First-principles data

r2SCAN+rVV10 gives the reaction EtOH → OEt* + H* (by O-H scission; EtOH = ethanol) on bare Pt(111) (1.07 nm² cell) (remark: its electronic state is in doubt) a q_Bader of the reacting Pt atom at the transition state of 0.25 e, a q_Bader of the reacting O atom at the transition state of -0.94 e and a q_Bader of the reacting H atom at the transition state of 0.21 e.